First-principles data

r2SCAN+U run on Mn2FeSbO6 (R3) finished: elastic shear modulus = 63 GPa, Young modulus = 168 GPa